Calculated properties

- F6GeLi2 (P321): PET-MAD-S 1.6 (machine-learned potential) energy of formation -2.98 eV per atom
- ordered GeS1.5Se0.5 (Pm): rev-vdW-DF2 energy of formation -0.27 eV per atom
- AgScS2 (P3m1): DFT-PBEsol energy of formation -1.26 eV per atom
- GeIr2SiSr (I4mm): MACE-MPA-0 (machine-learned potential) energy of formation -0.76 eV per atom
- B4HfN4Zr7 (Cm): DFT-PBEsol energy of formation -1.39 eV per atom
- MgNV3 (Pm-3m): RPA@PBEsol (remark: doubtful: it includes the strain energy of another functional's geometry) energy of formation -0.35 eV per atom
- PbPd4Sc4Sn (P4/mnc): MACE-MPA-0 (machine-learned potential) energy of formation -0.83 eV per atom
- Al2S4Sn (Cmcm): DFT-r2SCAN energy of formation -0.91 eV per atom